Compound; Symmetry; Case; Theory; Remark; Result; lab value
orthorhombic TaWCN; Pmm2; selenium dopant on a carbon site (Se_C), 1/8 substitution; DFT (PBE); doubtful: it includes the strain energy of another functional's geometry; energy of substitution 4.19 eV; -
tetragonal BaCdAsF; P4/nmm; -; rSCAN; doubtful: it includes the strain energy of another functional's geometry; formation energy from the elements -2.09 eV/atom; -
B27 TiSi; -; (010) surface plane, slab thickness = 7.2 Å; DFT (PBE); -; E_vac − EF 4.00 eV; -
PbSO3; P21/m; (010) surface, 8.0 Å film; HSE06@PBE; -; E_vac − E_VBM 6.78 eV; -
trigonal Pt2Si3C3Sn2; P3m1; nitrogen dopant on a carbon site (N_C) (next to 1 Si), 1/12 substitution; MACE-MPA-0 (machine-learned potential); -; energy of substitution -1.95 eV; -
beta-Si3N4; P63/m; carbon dopant on a nitrogen site (C_N) (site 1 of 2), 1/16 substitution; DFT (PBEsol); -; "calculated widest band gap in the vicinity of the Fermi level 3.037 eV; calculated HOMO-LUMO gap 0.380 eV"; undoped Si3N4 (amorphous): band gap 5.0 eV (298 K)
AlNbO4; P21; (100) surface, 9.7 Å film; HSE06 hybrid DFT; -; E_vac − E_VBM 8.60 eV; -
W4S3O5; -; neutral O vacancy (site 3 of 4) in a sheet, 36-atom cell; DFT (PBEsol); doubtful; E_vac − E_VBM 5.18 eV; -